Calculated properties

When an O atom (bonded to 1 In, 1 Ga and 1 Zn at 1.85 to 2.07 Å) in amorphous InGaZnO4 with a low mass density of 4.75 g cm⁻³ (defect-free, melt-quenched sample 7) is calculated with LAK on r2SCAN geometries (remark: such values missed their lab check; a learned potential made the glass), the ¹⁷O quadrupole coupling C_Q (eQV_zz/h) is -4.27 MHz.